Crystal & Symmetry & Case & Method & E$_{vac}$ − E$_{CBM}$ [eV] \\
\hline
orthorhombic ordered Al$_{0.5}$Ga$_{0.5}$N & Pca2$_1$ & (100) slab, 8.2 Å film & HSE06@PBE & 3.27 \\